Q: What does transition-state theory on RPBE//r2SCAN+rVV10 give for the reaction SiH3Cl(g) → SiH2Cl* + H* (dissociative adsorption) at two bonded surface atoms (bare Si and bare Si) on hydrogen-passivated silicon (110) surface outside the reaction site (1.25 nm² cell) (remark: r2SCAN+rVV10 missed its lab check on barriers)?
A: The lg(r/s⁻¹) per free surface site, gas → TS, 1 Torr, 400 °C is -1.6, the lg(r/s⁻¹) per free surface site, gas → TS, 1 Torr, 600 °C is -0.9, the lg(r/s⁻¹) per free surface site, gas → TS, 1 Torr, 800 °C is -0.4 and the lg(r/s⁻¹) per free surface site, gas → TS, 1 Torr, 1000 °C is 0.0.